Computed values

Within rSCAN, In2PAs [R3m] is found to have a ΔE relative to Cm of 2.28 meV per atom.
Within DFT-r2SCAN, CuZnBiS4 [No. 82] (at 0.5 GPa) (remark: doubtful) is found to have a density of electronic states g(E) within roughly 0.2 eV on either side of the Fermi level of 0.226 states/eV per atom.